Simulation summary

AuPd3 in Cmmm, no. 65, under 4.5 GPa pressure; r²SCAN; average volume per atom 15.2 Å3/atom
NaLi2AcP2 in P-3m1, no. 164, under uniaxial strain of +1.6% in the [0001] direction; SCAN; average volume per atom 20.3 Å3/atom